Calculated properties

According to HSE, Zr(i)^{×} in intermetallic Zr2TiRh3 (Immm, no. 71) (36-atom cell) has a density of states within about 0.4 eV of the Fermi energy of 0.405 states/eV per atom.
According to HSE06+D3, β-V2O5 has an avg. NN distance (V) of 1.583 Å.
According to HSE, V4CoOs3 (Im-3m) (remark: doubtful: it includes the strain energy of another functional's geometry) has a mixing enthalpy with respect to Pm-3m VCo and Pm-3m VOs of -112.2 meV per atom.
At the r2SCAN+D4 level, Ca10 N4 S3 Se1 (P1, no. 1) (remark: doubtful) shows a hole eff. mass (directional harmonic avg.) of 1.730 m_e.
According to BEEF-vdW, W substituting for Nb in ZrNbMn2 (Fm-3m) (1 in 8) (remark: doubtful: it includes the strain energy of another functional's geometry) has a substitution energy of 0.2 eV.
According to PET-OMat-S (machine-learned potential), Au3Zn7Cu (Cm) has a Voigt–Reuss–Hill shear modulus of 22.82 GPa, a Hill-averaged Young's modulus of 63.55 GPa, a highest Γ-point phonon frequency of the simulation cell of 175.7 1/cm, a mixing enthalpy with respect to C2/m Au3Cu8 and C2/m Au3Zn8 of -26.31 meV per atom, a Hill-averaged Poisson ratio of 0.393 and a longitudinal wave velocity of the polycrystalline aggregate of 3.417 km s⁻¹.
At the GGA-PBEsol level, intermetallic SrCaPd4Sn2 (P-6m2, no. 187) shows a density of states within about 0.4 eV of the Fermi energy of 0.483 states/eV per atom.
According to DFT-LDA, Sb substituting for Ta in a sheet of TaSe2 (1 in 12) (remark: doubtful) has an electron work function of 5.7 eV.